| Formula | Symmetry | System | Method | Elastic strain energy [meV atom⁻¹] | Average in-plane stress (tensile positive) [GPa] |
|---|---|---|---|---|---|
| RbLiCdO2 | C2/m | +3% biaxial strain in the (001) plane | GGA-PBEsol | 8.923 | 2.883 |